DFT results

Crystal, Symmetry, System, Functional, Result
AlPt5Sb, P4/mmm, -, DFT-r2SCAN, mass per unit volume 15.98 g cm⁻³; energy above the lowest-energy combination of other phases -5 meV per atom; cohesive energy per atom 5.49 eV atom⁻¹; Fermi-level density of states 0.16 per eV per atom
ZnMgS2, Pna21, "temperature: 300, grain: 20, mass of: Zn, mass: 24.3", "Boltzmann equation in the hybrid HSE06, with Zn's mass set to 24.3", "proportion of lattice thermal conductivity due to interband phonon tunnelling at 300 K (Boltzmann transport, HSE06, modified mass for one element) 1.38 %; 4ph share of the total scattering rate of heat-carrying phonons at 300 K (HSE06 phonon BTE, mass substitution on one element) 13.8 %; κL-weighted median phonon MFP at 300 K (HSE06 BTE, one element's atomic mass modified) 95.0 nm; κL along a at 300 K (HSE06 BTE, one element's mass changed) 27.21 W/mK; lattice thermal conductivity along the b axis at 300 K from the Boltzmann transport equation in HSE06 with the atomic mass of one element changed 26.93 W/mK; κ_lat,c (300 K, BTE, HSE06, mass substitution on one element) 25.90 W/mK"
Sc4Pd3Cu, P4/mmm, -, DFT-r2SCAN, rigidity modulus 44 GPa; Young's modulus (Y) 117 GPa
elpasolite cesium sodium bismuth chloride, -, -, DFT-r2SCAN, total magnetic moment per atom 0.00 μ_B/atom
SnMg2GeP4, I-4, "temperature: 900, carriers: electrons, doping: 19", r2SCAN's bands with HSE06's correction to the gap (with spin-orbit coupling), bandgap calculated with spin–orbit coupling (SOC) 2.26 eV
high-temperature clinoenstatite (MgSiO3), C2/c, -, perturbation theory (r2SCAN), ε∞ (AMSET input) 2.7
Ta3Be2, P4/mbm, -, "Eliashberg theory (on r2SCAN's linear response, with PBEsol's spin-orbit correction)", "ξ_clean (r²SCAN, incl. spin-orbit coupling correction, if any) 136 nm; λep⟨(ħω)²⟩ in r²SCAN, including any correction for spin–orbit coupling 387 meV²; Allen-Dynes logarithmic average frequency ωln (r2SCAN, any SOC correction included) 15.7 meV"
VPaO5, C2/c, -, r2SCAN+rVV10, mass per unit volume 5.37 g cm⁻³; energy above the lowest-energy combination of other phases 20 meV per atom; cohesive energy per atom 6.90 eV atom⁻¹
CrB-type strontium monosilicide, Cmcm, -, linear response in r2SCAN, electron-phonon coupling parameter λel-ph 0.18
VMgO3, Cmcm, -, r2SCAN+U, bulk modulus B 120 GPa
BiNdO2Cl2, P4mm, -, Boltzmann equation in the hybrid HSE06, "off-diagonal share of the phonon thermal conductivity at 300 K calculated with HSE06 5.59 %; lattice thermal conductivity anisotropy ratio κ_max/κ_min at 300 K (BTE, HSE06) 3.65; smallest principal value of the HSE06 BTE lattice thermal conductivity tensor at 300 K 1.02 W/mK; mean phonon Γ/ω (HSE06, 300 K) 2.8 %; direction-averaged lattice thermal conductivity κ_lat at 300 K from the HSE06 phonon BTE 2.82 W/mK"
Ni5Li2Si, Pbam, -, DFT-r2SCAN, ΔHf -0.19 eV atom⁻¹
In2NbTi3C2, P3m1, -, DFT-PBEsol, mass per unit volume 6.87 g cm⁻³; energy above the lowest-energy combination of other phases -1 meV per atom; Fermi-level density of states 0.31 per eV per atom
Hf5O2N5, C2/m, -, anisotropic Eliashberg theory in r2SCAN, anisotropic Migdal–Eliashberg critical temperature Tc calculated with r²SCAN 0.3 K
antiperovskite lithium oxybromide, -, temperature: 300, Boltzmann equation in r2SCAN, "r²SCAN-calculated mean κph at 300 K 5.1 W/mK; minimum over directions of the lattice thermal conductivity κl at 300 K from r2SCAN Boltzmann transport 5.10 W/mK; ratio of maximum to minimum directional lattice thermal conductivity at 300 K from the Boltzmann transport equation with the r2SCAN functional 1.00; average frequency-normalised phonon linewidth at 300 K (Boltzmann transport, r2SCAN) 4.06 %; Wigner coherence term as a fraction of the total lattice thermal conductivity at 300 K (r2SCAN, Boltzmann transport) 7.74 %"
Fe3V3C, Fd-3m, (111) face, DFT-r2SCAN, γ_surf 2.43 J/m²